Computed values

Formula; Symmetry; System; Functional; Mean lattice thermal conductivity at 300 K by the Boltzmann equation in HSE06, with one element's mass changed [W/(m K)]; Lattice thermal conductivity in its best direction at 300 K by the Boltzmann equation in HSE06, with one element's mass changed [W/(m K)]; Lattice thermal conductivity in its worst direction at 300 K by the Boltzmann equation in HSE06, with one element's mass changed [W/(m K)]; Ratio of the best direction's lattice thermal conductivity to the worst's at 300 K by the Boltzmann equation in HSE06, with one element's mass changed; Mean lattice thermal conductivity with one isotope of each element at 300 K by the Boltzmann equation in HSE06, with one element's mass changed [W/(m K)]; Mean width of the phonons, as a share of their frequency, at 300 K by the Boltzmann equation in HSE06, with one element's mass changed [%]
MgZn2Te3; Cc; temperature: 300, mass of: Mg, mass: 65.4; Boltzmann equation in the hybrid HSE06, with Mg's mass set to 65.4; 10.83; 11.49; 10.41; 1.10; 11.09; 1.05